When a periodic anatase TiO$_2$/SiO$_2$ (001) heterostructure (2/1 superlattice, fully relaxed, space group C2/c, ideal anatase axes with a ≤ b, single domain, 0 K, clamped strain) is calculated with LDA (remark: the same calculation in r2SCAN+rVV10 missed its lab check), the mean zero-frequency dielectric permittivity ε(0) is 16.1, the out-of-plane ε$_s$ is 12.8, the static dielectric tensor component ε$_{aa}$ is 17.7, the static permittivity in the b direction is 17.7 and the static permittivity ε$_c$ is 12.9. We ran r²SCAN+rVV10 with PBEsol's Born charges and ε∞ on perovskite SrZrO3 with 6 Hf for Zr in 8 formula units (one quasi-random cell, stress-free, space group P21/m, pseudocubic axes a ≤ b ≤ c, single domain at 0 K and fixed strain) (remark: this method missed its lab check) and found that its mean zero-frequency dielectric permittivity ε(0) is 29.0, its static dielectric tensor component ε$_{aa}$ is 29.9, its static permittivity in the b direction is 28.4 and its static permittivity ε$_c$ is 28.7. We ran PBEsol on polar orthorhombic (Pca21) HfO2 with Y on 3.12% of the cation sites and V on 3.12% of the cation sites (stress-free, one quasi-random Hf30YVO64 cell) and found that its mean static dielectric constant at fixed strain is 25.7, its static dielectric tensor component ε$_{11}$ at fixed strain, with 1 along the long axis a is 23.9, its b-axis static k value at fixed strain is 27.2 and its ε$_{33}$^S (static, polar axis c) is 26.0. We ran LDA on rutile TiO2 with 1 Sc for Ti and 1 V for Ti in 16 formula units (lowest arrangement found, stress-free, space group Cm, the ideal rutile cell's axes a ≤ b, single domain at 0 K and fixed strain) (remark: the same calculation in r2SCAN+rVV10 missed its lab check; the cell is polar, so this may be a frozen ferroelectric's response; undoped rutile TiO2 comes out much too soft) and found that its mean zero-frequency dielectric permittivity ε(0) is 179, its static dielectric tensor component ε$_{aa}$ is 159, its static permittivity in the b direction is 159 and its static permittivity ε$_c$ is 218. We ran LDA on polar orthorhombic (Pca21) Hf0.5Zr0.5O2 with La on 12.5% of the cation sites and F on 6.25% of the anion sites (stress-free, one quasi-random Hf14Zr14La4O60F4 cell) and found that its mean static dielectric constant at fixed strain is 23.9, its static dielectric tensor component ε$_{11}$ at fixed strain, with 1 along the long axis a is 20.6, its b-axis static k value at fixed strain is 24.8 and its ε$_{33}$^S (static, polar axis c) is 26.4. We ran PBEsol on rutile TiO2 with 1 Be for Ti and 1 W for Ti in 16 formula units (lowest arrangement found, stress-free, space group P1, the ideal rutile cell's axes a ≤ b, single domain at 0 K and fixed strain) (remark: the same calculation in r2SCAN+rVV10 missed its lab check; the rutile cell is partly reconstructed; the rutile cell can't hold a distortion that may lower it; the cell is polar, so this may be a frozen ferroelectric's response; undoped rutile TiO2 comes out much too soft) and found that its mean zero-frequency dielectric permittivity ε(0) is 166, its static dielectric tensor component ε$_{aa}$ is 112, its static permittivity in the b direction is 135 and its static permittivity ε$_c$ is 249. We ran r²SCAN+rVV10 on monoclinic P21/c HfO$_2$ with 12.5% cation-site La doping and 3.12% of O sites vacant for charge compensation (epitaxially strained to the (001) plane of the polar phase at +2% biaxial strain, in its own lowest-energy orientation, single Hf$_{28}$La$_4$O$_{62}$ SQS) (remark: not checked against measurements) and found that its mean static dielectric constant at fixed strain is 18.6, its clamped static ε$_⊥$ with the long axis and the twofold axis in-plane is 20.7, its orientationally averaged ε$_∞$ is 4.51, its ε$_{min}$^S (static, smallest principal value) is 16.3, its ε$_2$^S (static, ε$_1$^S ≤ ε$_2$^S ≤ ε$_3$^S, principal values) is 18.9 and its highest principal static k value at fixed strain is 20.8. We ran PBEsol on perovskite-phase BaTiO$_3$ with Bi occupying 2 of the Ba sites and Sc occupying 2 of the Ti sites in 8 formula units (one SQS configuration, stress-free cell, SG Cm, axes ordered a ≤ b ≤ c (pseudocubic), single domain, 0 K, fixed strain) (remark: the same calculation in r2SCAN+rVV10 missed its lab check; the cell is polar, so this may be a frozen ferroelectric's response) and found that its mean zero-frequency dielectric permittivity ε(0) is 55.6, its static dielectric tensor component ε$_{aa}$ is 70.1, its static permittivity in the b direction is 70.1 and its static permittivity ε$_c$ is 26.5. When Mg-substituted perovskite BaZrO$_3$ (1 Mg on Ba sites per 8 formula units) (stress-free, space group Amm2, pseudocubic axes a ≤ b ≤ c, single domain at 0 K and fixed strain) is calculated with r²SCAN+rVV10 with PBEsol's Born charges and ε∞ (remark: this method missed its lab check; the cell is polar, so this may be a frozen ferroelectric's response), the mean zero-frequency dielectric permittivity ε(0) is 33.1, the static dielectric tensor component ε$_{aa}$ is 33.9, the static permittivity in the b direction is 32.8 and the static permittivity ε$_c$ is 32.8. When (La, Na) co-doped Ruddlesden-Popper Sr$_4$Ti$_3$O$_{10}$ (1 La and 1 Na on Sr sites per 2 formula units) (lowest-energy configuration located, stress-free, space-group symmetry P1, ideal Ruddlesden-Popper axes with a ≤ b, clamped single domain at 0 K) is calculated with PBEsol (remark: the same calculation in r2SCAN+rVV10 missed its lab check; the Ruddlesden-Popper cell can't hold tilts that may lower it; the cell is polar, so this may be a frozen ferroelectric's response), the mean zero-frequency dielectric permittivity ε(0) is 108, the static dielectric tensor component ε$_{aa}$ is 157, the static permittivity in the b direction is 139 and the static permittivity ε$_c$ is 27.8. When ZrO$_2$, tetragonal, S.G. P42/nmc, cation sites 6.25% Sr and 12.5% Ta (zero stress, one Zr$_{26}$Ta$_4$Sr$_2$O$_{64}$ special quasirandom structure (SQS)) is calculated with r²SCAN+rVV10 (remark: this method missed its lab check; the tetragonal cell is distorted, and is tetragonal only on average; the atoms moved further after the cell was relaxed, which leaves some stress), the mean static dielectric constant at fixed strain is 38.3, the ε$_{min}$^S (static, smallest principal value) is 19.3, the ε$_2$^S (static, ε$_1$^S ≤ ε$_2$^S ≤ ε$_3$^S, principal values) is 46.0 and the highest principal static k value at fixed strain is 49.5.